DFT results

[r2SCAN] orthorhombic Co-Ir-Ni compound Co₂Ir₆Ni (Fmmm, orthorhombic), constrained to the Co₂Pt₆Ni lattice: average nearest-neighbor distance ⟨dNN⟩ = 2.685 angstrom, Ir-site bond length averaged over the 12 nearest neighbours = 2.708 angstrom
[PBEsol] tetragonal Mn₂FeNi₂CoAl₂ (P-4m2, tetragonal), constrained to the Mn₂FeIr₂CoAl₂ lattice: average nearest-neighbor distance ⟨dNN⟩ = 2.518 angstrom, Ni-site bond length averaged over the 8 nearest neighbours = 2.523 angstrom